{"compound": "RbAlS2 (rubidium aluminum sulfide)", "space_group": "No. 15", "method": "DFT-HSE06", "calculated smallest direct gap [eV]": 4.383, "median energy of the optical transitions [eV]": 8.540, "energy relative to the Immm structure [meV/atom]": -17.98}
{"compound": "Sn2Mg2SSe3", "space_group": "P3m1", "method": "DFT-HSE06", "density [g/cm³]": 3.766, "mean distance to the nearest neighbour [Å]": 2.621, "lattice constant a [Å]": 4.098, "lattice constant c [Å]": 16.83, "mean distance from the Sn site to its first shell of neighbours [Å]": 2.887}
{"compound": "Ba2Ir2Al7Sn", "space_group": "P2/m", "method": "DFT-PBEsol", "density of states within about 0.4 eV of the Fermi level [states/eV per atom]": 0.277, "shear modulus (Hill average) [GPa]": 38.71, "Young's modulus (Hill average) [GPa]": 96.78, "Poisson's ratio (Hill average)": 0.250, "longitudinal speed of sound in a polycrystal [km/s]": 4.303, "transverse speed of sound in a polycrystal [km/s]": 2.484}
{"compound": "CuTiNS", "space_group": "No. 166", "method": "PET-OMat-S (machine-learned potential)", "shear modulus (Hill average) [GPa]": 32.66, "Young's modulus (Hill average) [GPa]": 90.17, "elastic constant C11 [GPa]": 169.9, "elastic constant C12 [GPa]": 120.2, "elastic constant C13 [GPa]": 92.74, "elastic constant C33 [GPa]": 181.5}